First-principles data

Q: What does r2SCAN give for the (111) facet of Fe7Co (Im-3m, #229)?
A: The γ_surf is 2.81 J/m².

Q: What does r²SCAN+rVV10 give for the (30-1) facet of Hg2Cd2TeSe3 (C2, #5)?
A: The γ_surf is 0.35 J/m².

Q: What does r2SCAN give for the (111) facet of cubic GaMo4Se8 (remark: may be polar)?
A: The γ_surf is 0.67 J/m².

Q: What does r²SCAN+rVV10 give for the (100) facet of Sr2Si5N8 (Pmn2_1, #31)?
A: The γ_surf is 2.17 J/m².